Computed values

When the etch step (*O)SiF3 + HF(g) + HF(g) → *OH + HF(g) + SiF4(g) (HF breaking the last Si-O back bond, with a second HF as the proton's relay; once the site has reacted with 2 HF) on α-cristobalite SiO2(101) with a surface fluorine density of 4.9 nm⁻² (1.63 nm² cell) is calculated with HSE06-D3(BJ)//r²SCAN+rVV10 (remark: not checked against measurements; a lower adsorbed state, with the proton already passed, may exist), the E_coads (both molecules before reaction, negative when bound) is -0.83 eV.